First-principles data

According to r²SCAN, a (010) slab of Ti$_2$BN (Cmcm, #63) has a surface energy σ of 2.0 J/m2.
At the r²SCAN+rVV10 level, a (111) slab of MgHf$_3$O (Pm$\bar{3}$m, #221) shows a surface energy σ of 1.7 J/m2.